Calculated properties

Within r²SCAN, tetragonal La2ScAu2 (P4/mbm, #127) is found to have a Vzz(Au) of 34.2 ×10²¹ V/m², a (Vxx − Vyy)/Vzz at the Au site of 0.90, an Au quadrupolar coupling constant CQ (absolute value) of 452 MHz and an Au NQR frequency ν_NQR (highest line) of 255 MHz. Cu2HgGeTeS3 (Cm) was studied in r²SCAN, where its Vzz(Hg) equals -11.3 ×10²¹ V/m² and its (Vxx − Vyy)/Vzz at the Hg site equals 0.74. monoclinic C9H6O3OsTe (P2_1/c, #14) was studied in r2SCAN+rVV10, where its Vzz(Os) equals -34.5 ×10²¹ V/m², its (Vxx − Vyy)/Vzz at the Os site equals 0.03, its Os quadrupolar coupling constant CQ (absolute value) equals 718 MHz and its Os NQR frequency ν_NQR (highest line) equals 359 MHz. Within r²SCAN, orthorhombic BaCaAuZn (Amm2, #38) is found to have a Vzz(Au) of -17.4 ×10²¹ V/m², a (Vxx − Vyy)/Vzz at the Au site of 0.06, an Au quadrupolar coupling constant CQ (absolute value) of 231 MHz and an Au NQR frequency ν_NQR (highest line) of 115 MHz. orthorhombic La2AuAs (Cmcm, #63) was studied in r2SCAN+rVV10, where its Vzz(Au) equals -29.4 ×10²¹ V/m², its (Vxx − Vyy)/Vzz at the Au site equals 0.70, its Au quadrupolar coupling constant CQ (absolute value) equals 389 MHz and its Au NQR frequency ν_NQR (highest line) equals 210 MHz. tetragonal Ba4AgGa (P4/mmm, #123) was studied in r2SCAN+rVV10, where its Vzz(Ag) equals 2.14 ×10²¹ V/m², its Vzz(Ga) equals -1.48 ×10²¹ V/m², its Ga quadrupolar coupling constant CQ (absolute value) equals 6.10 MHz and its Ga NQR frequency ν_NQR (highest line) equals 3.05 MHz. monoclinic Na2AcIrO6 (P2_1/c, #14) was studied in r²SCAN, where its Vzz(Ir) equals 13.1 ×10²¹ V/m², its (Vxx − Vyy)/Vzz at the Ir site equals 0.78, its Ir quadrupolar coupling constant CQ (absolute value) equals 258 MHz and its Ir NQR frequency ν_NQR (highest line) equals 141 MHz. Within r²SCAN, orthorhombic Ag2AuBi (Cmcm, #63) is found to have a Vzz(Au) of -8.77 ×10²¹ V/m², a (Vxx − Vyy)/Vzz at the Au site of 0.47, an Au quadrupolar coupling constant CQ (absolute value) of 116 MHz and an Au NQR frequency ν_NQR (highest line) of 60.1 MHz. tetragonal CoNi2Pt (I4/mmm, #139) was studied in r²SCAN, where its Vzz(Co) equals 0.56 ×10²¹ V/m², its Co quadrupolar coupling constant CQ (absolute value) equals 5.70 MHz and its Co NQR frequency ν_NQR (highest line) equals 1.22 MHz. monoclinic Hg2Tl6SeS2 (C2/m, #12) was studied in r2SCAN+rVV10, where its Vzz(Hg) equals 4.74 ×10²¹ V/m², its (Vxx − Vyy)/Vzz at the Hg site equals 0.55, its Hg quadrupolar coupling constant CQ (absolute value) equals 44.3 MHz and its Hg NQR frequency ν_NQR (highest line) equals 23.3 MHz. tetragonal BaHfIr (P4/nmm, #129) was studied in r²SCAN, where its Vzz(Hf) equals 15.4 ×10²¹ V/m². Within r²SCAN, orthorhombic MgPtSn (Pnma, #62) is found to have a Vzz(Pt) of 14.8 ×10²¹ V/m² and a (Vxx − Vyy)/Vzz at the Pt site of 0.91. Within r2SCAN+U, monoclinic Sr2FeAuO6 (C2/m, #12) is found to have a Vzz(Au) of -1.21 ×10²¹ V/m², a (Vxx − Vyy)/Vzz at the Au site of 0.51, an Au quadrupolar coupling constant CQ (absolute value) of 16.0 MHz and an Au NQR frequency ν_NQR (highest line) of 8.35 MHz. Within r²SCAN, monoclinic La8AuZn2 (C2/m, #12) is found to have a Vzz(Au) of -5.84 ×10²¹ V/m², a (Vxx − Vyy)/Vzz at the Au site of 0.16, an Au quadrupolar coupling constant CQ (absolute value) of 77.3 MHz and an Au NQR frequency ν_NQR (highest line) of 38.8 MHz. monoclinic IrSbBr6 (C2, #5) was studied in r2SCAN+rVV10, where its Vzz(Ir) equals 1.76 ×10²¹ V/m², its (Vxx − Vyy)/Vzz at the Ir site equals 0.75, its Ir quadrupolar coupling constant CQ (absolute value) equals 34.7 MHz and its Ir NQR frequency ν_NQR (highest line) equals 18.9 MHz. Within r²SCAN, orthorhombic AuP3 (Pmmn, #59) is found to have a Vzz(Au) of -7.68 ×10²¹ V/m², a (Vxx − Vyy)/Vzz at the Au site of 0.87, an Au quadrupolar coupling constant CQ (absolute value) of 102 MHz and an Au NQR frequency ν_NQR (highest line) of 56.8 MHz.